Simulation summary

compound, space group, case, method, average nearest-neighbor distance [Å], slab thickness between the outermost nuclei [Å], minimum atomic pair distance r_min [Å]
Ga3AlP2Sb2, P3m1, "(11-20) surface, 8.2 Å film", DFT-r2SCAN, 2.409, 7.207, 2.302